| Compound | Space group | Case | Method | Remark | Result | measured |
|---|---|---|---|---|---|---|
| monoclinic Pt$_3$NiGeSi$_3$ | No. 6 | neutral H at an interstitial site (H$_{\mathrm{i}}$), 32 atoms per supercell, pure elements as reference | r2SCAN | doubtful: it includes the strain energy of another functional's geometry | formation energy E$_f$ 1.10 eV | - |
| BaAlSiH | P3m1 | (11-20) surface, 8.6 Å film | PBE | - | valence band maximum below the vacuum level 3.79 eV | - |
| orthorhombic In$_2$GaTe$_3$ | No. 71 | neutral antisite Te on the In sublattice (TeIn), 30-atom host supercell | LDA | - | electronic density of states near the Fermi level (within about 0.4 eV) 0.415 states/eV per atom | - |
| KHg2 | Imma | (100) surface, 7.6 Å film | PBEsol | - | electronic density of states near the Fermi level (within about 0.2 eV) 0.421 states/eV per atom | - |
| trigonal In$_3$Al$_3$SbP$_2$As$_3$ | No. 157 | - | SevenNet-0 (machine-learned potential) | - | bulk modulus K 58 GPa | - |
| monoclinic PdTaNbS$_6$ | No. 8 | atomically thin sheet, number of layers: 1 | SevenNet-l3i5 (machine-learned potential) | doubtful: it includes the strain energy of another functional's geometry | formation energy -0.81 eV per atom | - |
| MnP-type PdGe | - | (001) facet, 6.3-Å-thick slab | rev-vdW-DF2 | - | electronic density of states near the Fermi level (within about 0.2 eV) 0.518 states/eV per atom | - |
| hcp Au | No. 194 | (0001) facet, 9.6-Å-thick slab | PBEsol | doubtful: the k-mesh, or the interpolation on it, may be too coarse | surface energy γ 1.00 J/m² | Au (Fm-3m): mean surface energy 1.35 J/m² (solid-vapor) |
| Zr2TiC3 | Immm | - | RPBE | - | electronic density of states near the Fermi level (within about 0.4 eV) 0.167 states/eV per atom | - |
| orthorhombic MnCs2H3F3 | Fmm2, No. 42 | - | PBE | doubtful: the cell and its end members may not have kept one structure | formation energy referenced to the Fm$\bar{3}$m phases of Cs$_2$MnF$_6$ and Cs$_2$MnH$_6$ -25.37 meV/atom | - |
| Na$_2$Se | - | slab cut parallel to the (110) plane, roughly 10 Å in thickness, outermost Na sites occupied by Ag | PBEsol | - | valence band maximum below the vacuum level 5.56 eV | - |
| trigonal CuZnO$_2$ | No. 156 | - | PBEsol | - | electronic density of states near the Fermi level (within about 0.4 eV) 0.671 states/eV per atom | - |